Relaxed structures from a DFT study of these cases:
- an O vacancy with added H near the interface of amorphous SiO2 on amorphous InGaZnO4
- an O vacancy near the interface of amorphous SiO2 on amorphous InGaZnO4

They can include metastable forms and reference structures, such as a clean host or a free molecule. Learned potentials proposed many of the starting structures, and made any amorphous part.

A periodic cell (Ga20HIn20O149Si35Zn20, charge +3), relaxed in r2SCAN:
245
Lattice="11 0 0 0 11 0 0 0 26.3236" pbc="T T T"
O 4.439 7.396 0.114
O 7.567 10.108 0.093
O 7.142 4.493 0.294
O 4.75 4.232 0.4
Zn 0.604 5.928 0.579
O 1.64 7.631 0.602
O 6.33 2.011 0.69
O 2.857 2.408 0.743
Ga 6.18 0.213 0.753
O 2.184 10.447 0.786
O 6.995 7.54 1.046
Zn 9.52 1.75 1.086
O 9.728 6.092 1.088
O 10.026 9.323 1.115
In 5.728 5.965 1.24
Zn 3.316 4.107 1.806
O 1.54 4.932 1.925
Ga 1.034 8.943 1.89
In 8.901 7.692 1.984
In 1.981 1.121 2.115
O 0.064 2.169 2.279
H 5.846 2.68 2.259
O 5.891 10.716 2.484
O 8.799 0.848 2.648
O 4.452 5.504 2.823
Zn 4.493 9.451 2.873
Ga 0.643 3.77 3.008
O 2.674 8.657 2.993
O 5.311 2.897 3.057
O 10.892 7.856 3.131
O 0.752 10.522 3.072
Zn 7.658 10.524 3.409
O 3.449 0.214 3.48
O 2.228 2.847 3.598
O 8.05 8.649 3.615
O 7.099 5.629 3.691
Zn 3.579 7.006 3.747
Ga 5.684 4.508 4.018
In 10.34 0.908 4.103
O 10.551 4.727 4.122
Zn 0.606 6.347 4.126
In 5.222 1.124 4.184
Ga 2.135 10.13 4.278
O 5.069 8.227 4.393
Zn 6.853 7.398 4.785
In 9.735 8.521 4.882
O 6.848 0.274 5.039
O 2.316 6.26 4.981
In 8.624 4.759 5.067
Ga 2.432 2.209 5.317
O 1.409 0.661 5.437
O 6.954 3.438 5.407
O 9.714 2.398 5.493
O 4.615 4.639 5.514
O 8.617 6.848 5.632
O 9.758 10.444 5.554
O 2.501 9.19 5.792
O 4.125 1.753 5.861
O 0.104 7.358 6.014
Zn 4.709 8.938 6.173
In 7.923 1.519 6.296
Ga 3.007 5.079 6.311
O 1.804 3.58 6.455
Ga 1.784 7.696 6.625
Zn 10.781 3.417 6.8
Ga 5.589 3.727 6.847
O 6.227 7.956 6.992
O 9.422 4.84 7.161
Ga 9.842 6.732 7.31
In 1.873 10.671 7.363
O 6.089 1.98 7.512
O 2.886 6.501 7.466
O 4.249 10.16 7.557
Zn 9.76 10.305 7.552
Ga 4.53 0.978 7.693
O 6.575 5.005 7.803
O 7.774 10.859 7.848
O 9.156 8.414 7.873
Ga 7.392 9.013 7.94
O 3.99 4.017 7.983
O 2.767 1.337 8.248
O 8.673 2.342 8.228
O 1.541 8.792 8.273
O 0.122 0.277 8.415
Ga 2.413 3.12 8.513
Zn 5.742 6.655 8.501
Ga 7.962 4.05 8.588
O 0.236 6.367 8.648
O 0.522 3.368 8.787
Ga 6.961 1.241 9.187
Zn 10.254 1.769 9.318
In 2.267 7.024 9.446
O 4.357 7.615 9.501
O 5.112 0.661 9.602
Ga 10.753 4.907 9.591
O 6.857 8.898 9.709
In 4.778 9.584 9.818
O 6.749 3.115 9.85
Zn 4.972 4.03 9.907
O 8.923 4.954 9.883
Zn 0.896 9.616 10.034
O 3.19 3.055 10.297
O 6.167 5.878 10.537
O 3.328 5.624 10.644
O 7.742 0.585 10.732
O 2.857 10.126 10.753
O 10.332 10.324 10.871
In 3.174 1.131 11.004
In 8.382 9.541 11.001
O 1.36 7.999 11.138
O 9.796 2.341 11.23
O 0.461 4.985 11.293
Ga 7.89 5.765 11.253
Ga 4.701 6.659 11.389
Zn 2.305 4.261 11.549
In 7.687 2.462 11.739
O 8.909 7.237 11.696
Ga 10.639 0.803 11.99
O 1.288 1.599 11.956
O 4.755 8.45 12.042
O 5.658 2.442 12.307
In 0.181 6.859 12.438
Zn 10.428 3.822 12.507
O 7.728 4.459 12.551
In 2.703 8.915 12.754
O 7.587 9.416 12.915
O 3.563 1.07 13.094
O 4.575 5.631 13.104
O 2.214 6.832 13.406
Si 5.086 1.476 13.527
O 2.416 4.141 13.479
Ga 5.752 9.117 13.541
O 9.882 10.96 13.47
O 5.894 0.065 13.605
Zn 8.499 7.805 13.607
O 10.296 5.434 13.707
O 10.395 8.316 13.743
O 1.333 10.125 13.731
Zn 7.852 0.099 13.927
O 8.178 2.015 13.948
In 6.026 4.13 13.882
Si 3.121 5.575 13.925
In 1.889 2.061 14.011
O 10.773 2.596 13.973
Si 10.828 9.808 14.189
O 6.61 7.662 14.419
O 4.074 9.132 14.508
O 5.131 2.469 14.773
Si 9.432 2.48 14.901
Si 9.756 5.378 15.234
O 8.638 6.571 15.415
O 9.064 3.943 15.491
O 6.356 5.204 15.535
O 3.39 5.611 15.514
Si 6.98 6.643 15.643
O 10.389 9.954 15.755
O 1.945 1.935 16.001
O 9.741 1.498 16.146
Si 4.048 9.632 16.067
O 5.368 10.553 16.234
O 10.96 5.575 16.279
O 7.879 10.764 16.346
O 2.722 10.453 16.441
Si 9.493 10.975 16.623
O 4.41 3.694 17.038
Si 3.579 5.056 17.026
Si 2.408 0.902 17.124
O 6.635 7.309 17.071
O 4.231 8.435 17.12
Si 6.503 0.144 17.191
O 6.287 1.732 17.397
O 2.094 4.788 17.649
Si 0.588 5.37 17.741
Si 4.917 2.459 17.909
Si 5.244 7.448 17.896
O 3.737 1.357 17.953
O 4.404 6.076 17.985
O 9.807 10.74 18.176
O 1.263 0.703 18.259
O 0.648 6.838 18.43
O 10.637 4.412 18.665
O 6.519 10.462 18.663
Si 10.912 0.504 19.084
O 5.733 8.049 19.344
O 5.249 3.004 19.411
O 10.215 1.911 19.47
O 2.675 8.123 19.639
Si 1.364 7.186 19.819
Si 10.439 3.423 19.917
Si 5.908 9.588 19.866
O 4.409 10.002 20.353
O 0.167 10.673 20.441
O 1.848 5.808 20.51
Si 4.773 3.746 20.733
O 4.984 5.353 20.732
O 0.347 8.024 20.773
O 0.688 3.485 20.926
O 9.18 3.828 20.916
Si 3.396 8.866 20.892
O 3.209 3.52 21.04
O 6.804 9.827 21.213
Si 1.91 4.428 21.324
Si 0.651 9.489 21.41
O 4.15 7.731 21.789
O 2.23 9.588 21.759
O 5.626 3.138 21.982
Si 4.982 6.367 21.988
O 6.541 6.671 22.247
Si 9.027 3.744 22.5
O 8.835 7.833 22.703
O 10.832 9.609 22.805
Si 6.779 10.274 22.77
O 1.85 4.841 22.895
O 7.976 2.527 22.98
O 6.124 0.743 23.078
Si 6.318 2.339 23.148
O 8.564 5.162 23.14
Si 7.821 6.657 23.176
O 8.412 10.521 23.161
O 4.389 5.572 23.298
O 10.301 3.166 23.357
Si 9.405 9.187 23.371
O 6.197 9.165 23.742
Si 3.021 5.044 23.99
Zn 9.02 1.338 24.259
O 6.019 2.961 24.607
O 3.208 3.564 24.659
O 7.5 6.763 24.764
Si 10.732 3.465 24.93
O 3.008 0.827 24.992
O 2.557 6.201 25.042
O 9.448 8.959 24.966
O 2.914 9.002 25.06
O 10.879 5.041 25.219
O 0.938 2.47 25.267
Si 2.546 2.325 25.47
In 6.217 8.454 25.639
O 9.703 0.476 25.816
O 9.38 3.018 25.763
In 8.775 5.369 25.778
Si 3.207 10.424 25.824
Si 2.905 7.569 25.865
Si 6.025 3.379 26.18
Si 9.219 9.984 26.208
O 4.811 10.305 26.229

A periodic cell (Ga20HIn20O149Si35Zn20, charge +3), relaxed in r2SCAN:
245
Lattice="11 0 0 0 11 0 0 0 26.3236" pbc="T T T"
O 4.442 7.361 0.048
O 7.543 10.042 0.103
O 7.194 4.48 0.298
O 4.798 4.128 0.401
O 6.578 1.916 0.503
Zn 0.657 5.848 0.611
O 1.654 7.586 0.624
Ga 6.162 0.195 0.725
O 2.813 2.362 0.744
O 2.114 10.414 0.787
Zn 9.608 1.801 0.949
O 7.003 7.472 1.022
O 9.767 6.061 1.093
In 5.691 5.915 1.163
O 9.984 9.319 1.156
Zn 3.454 3.936 1.941
O 1.602 4.825 1.928
Ga 1.032 8.914 1.895
In 8.888 7.636 1.984
In 1.942 1.093 2.117
O 10.966 2.137 2.279
O 5.888 10.751 2.471
O 8.681 0.906 2.7
O 4.432 5.633 2.781
Zn 4.486 9.503 2.904
H 8.121 1.644 2.985
Ga 0.6 3.752 2.997
O 2.654 8.684 3.007
O 5.035 3.056 3.053
O 10.895 7.826 3.137
O 0.713 10.518 3.108
O 3.428 0.224 3.482
Zn 7.521 10.399 3.532
O 2.08 2.744 3.646
O 8.045 8.597 3.617
O 7.061 5.624 3.78
Zn 3.563 7.052 3.758
Ga 5.572 4.553 3.957
In 5.182 1.317 4.072
O 10.503 4.724 4.104
In 10.439 0.895 4.223
Zn 0.607 6.311 4.153
Ga 2.139 10.126 4.293
O 5.065 8.283 4.411
Zn 6.813 7.369 4.839
In 9.741 8.488 4.876
O 6.781 0.409 4.978
O 2.317 6.272 5.005
In 8.58 4.778 5.104
Ga 2.408 2.191 5.365
O 1.381 0.632 5.478
O 9.719 2.373 5.513
O 6.985 3.393 5.468
O 9.668 10.421 5.525
O 4.655 4.746 5.559
O 8.609 6.863 5.675
O 2.493 9.19 5.814
O 4.106 1.751 5.87
O 0.1 7.353 6.034
Zn 4.696 8.968 6.188
In 7.886 1.534 6.325
Ga 3.021 5.081 6.341
O 1.79 3.591 6.469
Ga 1.782 7.687 6.637
Zn 10.769 3.425 6.82
Ga 5.6 3.744 6.84
O 6.214 7.962 6.995
O 9.416 4.841 7.178
Ga 9.836 6.738 7.337
In 1.865 10.653 7.406
O 2.874 6.502 7.494
Zn 9.728 10.308 7.543
O 6.059 1.992 7.552
O 4.233 10.166 7.587
Ga 4.506 0.99 7.683
O 6.572 5.014 7.826
O 7.742 10.861 7.83
O 9.149 8.421 7.905
O 3.974 4.017 7.979
Ga 7.381 9.012 7.951
O 8.652 2.346 8.249
O 2.746 1.34 8.253
O 1.525 8.782 8.298
O 0.086 0.296 8.376
Ga 2.399 3.122 8.525
Zn 5.737 6.662 8.517
Ga 7.95 4.054 8.614
O 0.227 6.367 8.67
O 0.509 3.363 8.801
Ga 6.922 1.261 9.21
Zn 10.23 1.76 9.329
In 2.267 7.015 9.466
O 4.352 7.622 9.516
O 5.084 0.669 9.63
Ga 10.749 4.902 9.607
O 6.849 8.914 9.719
In 4.769 9.591 9.833
O 6.73 3.132 9.876
Zn 4.953 4.049 9.905
O 8.923 4.948 9.908
Zn 0.895 9.598 10.066
O 3.181 3.055 10.302
O 6.182 5.909 10.546
O 3.355 5.612 10.649
O 7.739 0.599 10.732
O 2.843 10.127 10.769
O 10.335 10.347 10.864
In 3.183 1.133 11.016
In 8.382 9.557 11.002
O 9.796 2.344 11.245
O 1.365 7.988 11.154
O 0.475 4.985 11.302
Ga 7.894 5.775 11.272
Ga 4.712 6.668 11.402
Zn 2.316 4.261 11.564
O 8.921 7.245 11.704
In 7.689 2.475 11.755
Ga 10.649 0.811 12.004
O 1.296 1.61 11.971
O 4.757 8.46 12.054
O 5.662 2.439 12.324
In 0.179 6.856 12.448
Zn 10.449 3.815 12.516
O 7.717 4.469 12.567
In 2.707 8.917 12.771
O 7.59 9.425 12.917
O 3.569 1.065 13.108
O 4.58 5.642 13.115
O 2.215 6.836 13.415
Si 5.089 1.476 13.543
O 2.425 4.147 13.494
O 9.884 10.959 13.473
O 5.901 0.068 13.628
Zn 8.503 7.815 13.612
Ga 5.756 9.123 13.553
O 10.289 5.429 13.704
O 1.335 10.131 13.738
O 10.4 8.317 13.751
Zn 7.859 0.106 13.938
In 6.022 4.136 13.897
Si 3.127 5.585 13.936
O 8.185 2.023 13.963
In 1.899 2.064 14.026
O 10.781 2.594 13.988
Si 10.831 9.809 14.196
O 6.62 7.67 14.427
O 4.078 9.132 14.522
O 5.126 2.473 14.785
Si 9.441 2.485 14.918
Si 9.764 5.385 15.237
O 8.645 6.575 15.422
O 9.083 3.948 15.512
O 6.362 5.213 15.547
O 3.4 5.633 15.523
Si 6.989 6.651 15.653
O 10.391 9.954 15.76
O 1.944 1.937 16.016
Si 4.052 9.633 16.081
O 9.746 1.497 16.159
O 5.373 10.552 16.248
O 10.985 5.604 16.259
O 2.727 10.456 16.45
O 7.883 10.764 16.356
Si 9.496 10.973 16.632
O 4.406 3.701 17.029
Si 3.589 5.071 17.033
Si 2.414 0.905 17.136
O 6.645 7.323 17.079
O 4.235 8.437 17.135
Si 6.507 0.15 17.2
O 6.293 1.74 17.389
O 2.104 4.813 17.656
Si 0.596 5.392 17.728
Si 4.924 2.47 17.9
Si 5.257 7.457 17.91
O 3.747 1.364 17.957
O 4.425 6.08 17.994
O 9.818 10.729 18.182
O 1.274 0.7 18.274
O 0.644 6.852 18.434
O 10.632 4.422 18.62
O 6.522 10.48 18.678
Si 10.913 0.512 19.086
O 10.206 1.922 19.434
O 5.264 3.029 19.392
O 5.743 8.063 19.355
O 2.668 8.139 19.64
Si 1.357 7.203 19.823
Si 10.435 3.436 19.874
Si 5.911 9.604 19.881
O 4.409 10.011 20.362
O 1.841 5.83 20.526
O 0.156 10.701 20.458
Si 4.779 3.762 20.714
O 4.985 5.37 20.726
O 0.339 8.048 20.77
O 0.695 3.492 20.869
O 9.176 3.853 20.862
Si 3.389 8.879 20.896
O 3.213 3.533 21.006
O 6.802 9.854 21.23
Si 1.909 4.428 21.304
Si 0.644 9.51 21.414
O 4.129 7.737 21.795
O 2.224 9.607 21.76
O 5.632 3.143 21.954
Si 4.967 6.377 21.988
O 6.521 6.706 22.247
Si 9.034 3.768 22.447
O 8.823 7.858 22.691
O 10.828 9.624 22.812
Si 6.769 10.297 22.789
O 7.997 2.545 22.94
O 1.849 4.802 22.885
O 6.141 0.777 23.103
Si 6.336 2.378 23.136
O 8.557 5.183 23.086
Si 7.817 6.67 23.149
O 8.404 10.53 23.2
O 10.343 3.243 23.265
O 4.377 5.567 23.289
Si 9.405 9.196 23.38
O 6.169 9.194 23.755
Si 3.017 5.016 23.983
Zn 8.934 1.341 24.295
O 6.048 3.044 24.57
O 3.207 3.542 24.663
O 7.508 6.767 24.741
Si 10.743 3.478 24.84
O 2.972 0.797 24.997
O 2.532 6.173 25.029
O 9.467 8.942 24.974
O 2.874 8.98 25.065
O 0.924 2.468 25.226
O 10.875 5.035 25.221
Si 2.53 2.307 25.467
O 9.374 2.983 25.631
In 6.211 8.424 25.63
O 9.657 0.446 25.846
In 8.789 5.403 25.764
Si 3.162 10.398 25.835
Si 2.89 7.538 25.851
Si 6.108 3.329 26.186
Si 9.189 9.943 26.222
O 4.757 10.279 26.269

A periodic cell (Ga20HIn20O149Si35Zn20, charge +3), relaxed in r2SCAN:
245
Lattice="11 0 0 0 11 0 0 0 26.3236" pbc="T T T"
O 7.604 10.004 0.14
O 7.157 4.511 0.234
O 6.682 1.901 0.442
O 4.807 4.038 0.447
Zn 0.601 5.958 0.565
O 1.651 7.646 0.576
Ga 6.253 0.194 0.754
O 2.699 2.51 0.8
O 2.186 10.454 0.785
Zn 9.414 1.725 1.084
In 5.627 5.901 1.1
O 9.713 6.122 1.055
O 6.915 7.487 1.062
O 10.072 9.292 1.111
In 8.831 7.696 1.945
Ga 1.025 8.948 1.872
In 1.96 1.085 2.116
Zn 3.561 3.83 2.062
O 1.423 5.121 2.13
O 0.038 2.127 2.189
O 5.91 10.784 2.489
O 8.811 0.806 2.683
O 4.411 5.601 2.771
Ga 0.626 3.695 2.889
Zn 4.497 9.545 2.876
O 2.677 8.695 2.976
O 5.117 3.045 3.107
O 10.898 7.806 3.1
O 0.752 10.5 3.1
O 3.459 0.264 3.492
Zn 7.631 10.53 3.471
O 2.163 2.835 3.612
O 8.079 8.66 3.605
Zn 0.822 6.259 3.738
Zn 3.617 7.089 3.746
O 7.007 5.713 3.878
Ga 5.572 4.576 3.991
In 10.348 0.842 4.113
In 5.273 1.3 4.115
O 10.415 4.497 4.119
Ga 2.171 10.148 4.293
O 5.057 8.334 4.402
H 10.257 3.652 4.684
Zn 6.82 7.53 4.821
In 9.803 8.49 4.838
O 2.296 6.303 4.945
O 6.811 0.33 5.057
Ga 2.436 2.212 5.349
In 8.368 4.97 5.327
O 1.443 0.644 5.464
O 9.851 2.394 5.465
O 6.977 3.38 5.502
O 4.634 4.742 5.586
O 9.741 10.41 5.574
O 8.564 7.017 5.755
O 2.527 9.184 5.797
O 4.149 1.807 5.886
O 0.085 7.407 6.08
Zn 4.696 9.005 6.191
In 7.936 1.532 6.315
Ga 2.961 5.101 6.25
O 1.838 3.587 6.5
Ga 1.784 7.691 6.597
Ga 5.576 3.704 6.867
Zn 10.674 3.315 7.018
O 6.201 8.003 7.017
O 9.472 4.932 7.167
Ga 9.88 6.819 7.401
In 1.894 10.671 7.395
O 2.837 6.465 7.461
O 6.114 1.951 7.577
O 4.215 10.191 7.59
Zn 9.769 10.287 7.57
Ga 4.517 1.006 7.688
O 6.649 5.003 7.759
O 7.781 10.885 7.894
Ga 7.386 9.02 7.989
O 8.896 2.454 8.091
O 4.093 3.99 8.088
O 9.157 8.445 8.056
O 2.765 1.363 8.286
O 1.55 8.793 8.284
O 0.13 0.277 8.427
Zn 5.707 6.604 8.449
Ga 2.459 3.162 8.54
Ga 7.985 4.019 8.606
O 0.224 6.399 8.741
O 0.568 3.388 8.863
Ga 6.879 1.135 9.255
Zn 10.271 1.728 9.386
In 2.24 7.04 9.448
O 4.361 7.572 9.479
Ga 10.756 4.915 9.646
O 5.066 0.637 9.652
O 6.82 8.918 9.745
O 6.842 3.032 9.839
In 4.744 9.547 9.844
O 8.92 4.944 9.901
Zn 5.044 3.933 9.965
Zn 0.872 9.608 10.043
O 3.219 3.07 10.351
O 6.111 5.765 10.544
O 3.212 5.683 10.707
O 7.742 0.543 10.768
O 2.837 10.111 10.761
O 10.318 10.329 10.883
In 3.149 1.122 10.992
In 8.385 9.489 11.028
O 1.33 8.013 11.167
O 9.79 2.319 11.251
Ga 7.856 5.739 11.257
O 0.434 4.971 11.35
Ga 4.665 6.626 11.375
Zn 2.285 4.251 11.579
O 8.843 7.231 11.696
In 7.699 2.42 11.775
Ga 10.636 0.783 12.027
O 1.276 1.591 11.962
O 4.741 8.423 12.032
O 5.653 2.438 12.281
Zn 10.384 3.819 12.537
In 0.197 6.845 12.473
O 7.726 4.433 12.559
In 2.686 8.909 12.756
O 7.579 9.399 12.948
O 3.55 1.068 13.083
O 4.559 5.614 13.108
O 2.202 6.835 13.438
Si 5.075 1.469 13.503
O 2.396 4.142 13.512
Ga 5.74 9.098 13.533
O 9.862 10.945 13.494
O 5.88 0.059 13.583
Zn 8.478 7.773 13.622
O 10.253 5.438 13.717
O 10.371 8.302 13.746
O 1.313 10.115 13.74
In 6.013 4.128 13.883
Si 3.111 5.574 13.941
Zn 7.831 0.079 13.966
O 8.167 2 13.974
In 1.885 2.06 14.014
O 10.759 2.582 13.982
Si 10.812 9.789 14.203
O 6.578 7.63 14.42
O 4.064 9.131 14.5
O 5.123 2.46 14.751
Si 9.426 2.469 14.922
Si 9.737 5.375 15.251
O 8.617 6.564 15.437
O 9.066 3.932 15.516
O 6.352 5.18 15.549
O 3.391 5.631 15.526
Si 6.957 6.628 15.653
O 10.38 9.93 15.771
O 1.94 1.937 16.002
Si 4.039 9.626 16.062
O 9.743 1.482 16.16
O 5.367 10.538 16.229
O 10.959 5.592 16.267
O 7.873 10.757 16.34
O 2.719 10.454 16.438
Si 9.487 10.959 16.631
O 4.39 3.691 17.016
Si 3.568 5.059 17.031
Si 2.402 0.903 17.123
O 6.615 7.301 17.077
O 4.215 8.427 17.115
Si 6.495 0.142 17.186
O 6.277 1.73 17.373
O 2.082 4.792 17.649
Si 0.581 5.386 17.732
Si 4.911 2.463 17.89
Si 5.227 7.448 17.904
O 3.733 1.359 17.951
O 4.393 6.072 17.999
O 9.796 10.729 18.185
O 1.252 0.706 18.252
O 0.647 6.856 18.416
O 10.612 4.434 18.641
O 6.518 10.472 18.662
Si 10.898 0.519 19.077
O 5.722 8.062 19.343
O 10.188 1.927 19.434
O 5.26 3.031 19.376
O 2.673 8.14 19.628
Si 1.36 7.205 19.806
Si 10.424 3.436 19.888
Si 5.906 9.6 19.868
O 4.407 10.02 20.347
O 0.161 10.706 20.442
O 1.838 5.824 20.497
Si 4.782 3.768 20.701
O 4.991 5.375 20.716
O 0.343 8.05 20.753
O 0.696 3.479 20.865
O 9.177 3.855 20.894
Si 3.391 8.884 20.882
O 3.218 3.537 20.997
O 6.8 9.839 21.216
Si 1.907 4.427 21.283
Si 0.647 9.513 21.396
O 2.226 9.608 21.746
O 4.141 7.748 21.78
O 5.643 3.148 21.935
Si 4.973 6.383 21.977
O 6.527 6.695 22.252
Si 9.032 3.771 22.48
O 8.826 7.862 22.683
O 10.829 9.63 22.79
Si 6.772 10.294 22.774
O 1.835 4.816 22.858
O 7.987 2.554 22.971
O 6.132 0.771 23.068
Si 6.322 2.371 23.124
O 8.563 5.191 23.127
Si 7.818 6.685 23.163
O 8.401 10.532 23.185
O 10.332 3.242 23.304
O 4.366 5.582 23.274
Si 9.409 9.206 23.363
O 6.173 9.198 23.75
Si 2.986 5.076 23.957
Zn 8.924 1.365 24.335
O 5.992 3.025 24.555
O 3.172 3.644 24.714
O 7.518 6.797 24.754
Si 10.744 3.45 24.885
O 2.484 6.276 24.942
O 9.495 8.951 24.953
O 2.918 9.063 25.046
O 3.093 0.903 25.083
O 0.936 2.43 25.193
O 10.914 5.01 25.257
Si 2.531 2.387 25.506
In 6.22 8.442 25.633
O 9.374 2.996 25.686
In 8.792 5.371 25.734
O 9.673 0.461 25.841
Si 2.882 7.603 25.798
Si 3.242 10.457 25.847
Si 6.124 3.302 26.166
Si 9.249 9.951 26.209
O 4.423 7.358 26.318
O 4.832 10.29 26.282

A periodic cell (Ga20HIn20O149Si35Zn20, charge +3), relaxed in r2SCAN:
245
Lattice="11 0 0 0 11 0 0 0 26.3236" pbc="T T T"
O 7.577 9.983 0.136
O 4.492 7.503 0.25
O 6.732 1.946 0.453
O 5.246 4.332 0.488
Zn 0.68 5.906 0.628
Ga 6.25 0.248 0.732
O 1.668 7.67 0.672
O 3.003 2.445 0.776
O 7.277 7.3 0.817
O 2.249 10.529 0.821
Zn 9.603 1.559 1.083
O 10.073 9.237 1.107
O 9.828 6.156 1.215
In 5.797 6.08 1.516
Zn 3.523 4.001 1.949
O 1.648 4.831 1.855
Ga 1.018 8.988 1.95
In 2.029 1.184 2.148
In 8.98 7.711 2.175
O 0.073 2.171 2.252
O 5.87 10.796 2.451
O 8.845 0.744 2.648
O 4.329 5.634 2.857
Zn 4.463 9.571 2.922
Ga 0.642 3.799 2.958
O 2.642 8.745 3.029
O 5.01 3.071 3.064
O 0.758 10.594 3.098
O 10.87 7.98 3.286
Zn 7.585 10.571 3.446
O 6.96 5.669 3.538
O 3.449 0.274 3.567
O 2.119 2.835 3.69
O 7.978 8.691 3.671
Zn 3.478 7.101 3.76
Ga 5.576 4.508 4.039
O 10.489 4.777 4.002
In 10.347 0.948 4.103
In 5.226 1.351 4.095
Zn 0.491 6.391 4.214
Ga 2.115 10.187 4.332
O 5.036 8.28 4.378
Zn 6.776 7.383 4.799
O 6.751 0.361 5.027
In 8.615 4.715 5.027
O 2.237 6.316 5.003
In 9.611 8.592 5.054
Ga 2.414 2.218 5.387
O 9.666 2.477 5.429
O 6.891 3.489 5.36
O 1.399 0.663 5.532
O 4.623 4.818 5.613
O 8.544 6.793 5.554
O 9.661 10.561 5.615
O 2.475 9.187 5.819
O 4.138 1.857 5.907
O 0.04 7.372 6.056
Zn 4.682 8.998 6.149
In 7.918 1.504 6.29
Ga 2.94 5.113 6.277
O 1.799 3.599 6.532
Ga 1.742 7.7 6.64
Zn 10.686 3.344 6.911
Ga 5.563 3.745 6.86
O 6.179 7.973 6.976
O 9.41 4.862 7.14
Ga 9.816 6.707 7.344
In 1.904 10.671 7.427
O 6.131 1.99 7.529
O 2.771 6.455 7.508
O 4.222 10.203 7.549
Zn 9.739 10.368 7.624
Ga 4.527 1.025 7.674
O 9.104 8.445 7.708
O 6.6 4.991 7.82
Ga 7.345 9.014 7.941
O 7.747 10.871 7.891
O 8.848 2.396 8.115
O 4.064 3.994 8.087
O 2.77 1.367 8.309
O 1.511 8.792 8.296
Zn 5.675 6.602 8.447
O 0.141 0.262 8.499
Ga 2.435 3.169 8.548
Ga 7.988 4.012 8.567
O 0.143 6.419 8.726
O 0.537 3.401 8.852
Ga 6.905 1.155 9.23
Zn 10.286 1.785 9.378
In 2.208 7.059 9.473
O 4.345 7.581 9.474
O 5.086 0.636 9.607
Ga 10.726 4.925 9.643
O 6.845 8.867 9.711
O 6.835 3.025 9.837
In 4.756 9.551 9.832
Zn 5.047 3.93 9.946
O 8.889 4.949 9.883
Zn 0.849 9.639 10.059
O 3.201 3.086 10.358
O 6.078 5.747 10.574
O 3.164 5.711 10.735
O 2.837 10.116 10.743
O 7.704 0.523 10.773
O 10.276 10.301 10.91
In 3.119 1.13 10.977
In 8.344 9.486 11.059
O 9.76 2.321 11.25
O 1.301 8.033 11.179
Ga 7.832 5.727 11.25
O 0.389 4.979 11.355
Ga 4.641 6.619 11.393
Zn 2.245 4.256 11.582
O 8.809 7.224 11.705
In 7.671 2.402 11.769
O 1.244 1.572 11.948
Ga 10.594 0.783 12.022
O 4.733 8.426 12.021
O 5.631 2.452 12.288
Zn 10.293 3.85 12.545
In 0.187 6.849 12.493
O 7.755 4.418 12.56
In 2.672 8.915 12.752
O 7.562 9.397 12.981
O 3.521 1.079 13.072
O 4.543 5.604 13.119
O 2.192 6.835 13.442
Si 5.046 1.47 13.5
O 2.37 4.137 13.513
Ga 5.724 9.091 13.532
O 9.838 10.955 13.507
O 5.851 0.059 13.564
Zn 8.461 7.76 13.634
O 1.293 10.115 13.736
O 10.268 5.451 13.762
O 10.348 8.309 13.754
In 6.01 4.113 13.883
Si 3.092 5.565 13.944
Zn 7.797 0.083 13.997
O 8.134 2.005 13.985
In 1.844 2.056 14.006
O 10.723 2.594 13.969
Si 10.791 9.798 14.206
O 6.551 7.609 14.414
O 4.051 9.112 14.488
O 5.101 2.45 14.755
Si 9.401 2.474 14.922
Si 9.724 5.379 15.285
O 8.596 6.566 15.446
O 9.044 3.935 15.522
O 6.338 5.164 15.55
O 3.363 5.617 15.531
Si 6.935 6.616 15.651
O 10.368 9.941 15.779
O 1.87 1.896 15.999
Si 4.023 9.609 16.048
O 9.724 1.493 16.164
O 5.348 10.527 16.211
O 10.911 5.59 16.345
O 7.851 10.77 16.322
O 2.696 10.428 16.4
Si 9.466 10.97 16.632
O 4.365 3.676 17.021
Si 3.545 5.044 17.035
Si 2.361 0.86 17.106
O 6.592 7.292 17.073
O 4.194 8.417 17.107
Si 6.469 0.134 17.175
O 6.237 1.716 17.39
O 2.066 4.775 17.663
Si 0.562 5.35 17.791
O 3.688 1.331 17.928
Si 4.861 2.439 17.896
Si 5.203 7.436 17.896
O 4.37 6.062 17.993
O 9.744 10.741 18.191
O 1.239 0.597 18.253
O 0.62 6.797 18.521
O 6.503 10.441 18.638
O 10.638 4.361 18.701
Si 10.895 0.441 19.098
O 5.688 8.045 19.338
O 5.165 2.987 19.398
O 10.287 1.869 19.524
O 2.631 8.15 19.644
Si 1.374 7.152 19.887
Si 5.893 9.582 19.853
Si 10.468 3.386 19.967
O 4.4 10.024 20.341
O 0.107 10.574 20.438
O 1.922 5.791 20.567
Si 4.761 3.741 20.737
O 4.899 5.355 20.69
O 9.179 3.748 20.926
O 0.373 7.954 20.89
Si 3.368 8.906 20.882
O 0.702 3.512 20.992
O 3.229 3.48 21.168
O 6.814 9.813 21.182
Si 1.941 4.423 21.413
Si 0.637 9.455 21.456
O 4.101 7.758 21.769
O 2.216 9.634 21.764
O 5.746 3.192 21.913
Si 4.951 6.402 21.917
O 6.519 6.745 22.039
Si 9.024 3.767 22.513
O 8.823 7.841 22.611
Si 6.761 10.277 22.735
O 10.822 9.599 22.858
O 6.138 0.763 22.97
O 1.9 4.865 22.984
O 8.5 5.209 23.002
Si 7.764 6.674 23.003
Si 6.341 2.35 23.109
O 8.014 2.533 23.06
O 8.39 10.48 23.198
O 4.44 5.645 23.282
O 10.324 3.308 23.382
Si 9.382 9.145 23.368
O 6.114 9.207 23.703
Si 3.104 5.126 24.04
Zn 9.03 1.286 24.308
O 5.909 2.927 24.543
O 7.338 6.835 24.564
O 3.352 3.697 24.78
O 3.014 0.916 25.005
Si 10.746 3.558 24.952
O 9.392 8.785 24.961
O 2.648 6.29 25.093
O 2.953 9.062 25.124
O 1.052 2.693 25.282
O 10.709 5.126 25.309
Si 2.639 2.436 25.512
In 6.168 8.471 25.594
O 9.749 0.3 25.776
O 9.541 2.775 25.768
In 8.744 6.039 25.839
Si 3.246 10.515 25.842
H 8.515 3.538 25.969
Si 2.951 7.646 25.958
Si 6.279 3.341 26.08
O 7.685 4.223 26.066
Si 9.22 9.847 26.206
O 4.863 10.393 26.183
